First-principles data

crystal  symmetry  method  theoretical band gap [eV]
tetragonal Co8In  I4/mmm, #139  hybrid DFT (HSE06)  0.00